Computed values

With HSE06 on a learned potential's paths, we obtain for Pb diffusion via vacancies in Pb$_2$ZrTiO$_6$ [I4mm] (ion charge: 2, path: the easiest) a migration barrier of 2.51 eV.